First-principles data

DFT-PBEsol gives Y2NiN2 (I4/mmm) a density of states within about 0.4 eV of the Fermi level of 0.327 states/eV per atom.
r²SCAN+SOC gives a neutral native palladium interstitial (Pd_i) in Ca2Pd4AlGe3 (P-4m2, #115) (30-atom supercell, referenced to the pure elements) (remark: doubtful: it includes the strain energy of another functional's geometry) a defect formation energy of 0.80 eV.